DFT results

Q: What does r2SCAN+rVV10 give for the reaction GeCl4(g) → GeCl3* + Cl* (dissociative adsorption; GeCl3 goes to the Ge rest atom and Cl to the Ge adatom) at an adatom and the nearest rest atom (bare Ge and bare Ge) on clean Ge(111) 2×2 surface with Ge adatoms (1.66 nm² simulation cell) (remark: the saddle may be that of another motion)?
A: The Ge-Ge distance at the transition state (a bond that the reaction forms) is 2.55 Å, the Cl-Ge distance at the transition state (a bond that the reaction forms) is 3.84 Å, the Ge-Cl distance at the transition state (a bond that the reaction breaks) is 2.32 Å and the lower bound on the transition state's imaginary frequency is 31 cm-1.